| crystal | system | method | remark | passivation reaction energy (negative if exothermic) exchanging atoms with rhombohedral Sb and Si (Fermi level at mid-gap of Si) [eV] |
|---|---|---|---|---|
| Si dangling bond (backed by two Si and one O) with Sb in place of the Si near the interface of La-doped HfO2/SiO2 on Si(001) | 0.4 Å deep in Si, interface 4, bottom Si(001)/SiO₂ interface | r²SCAN | one site in one model; not checked against measurements | -0.16 |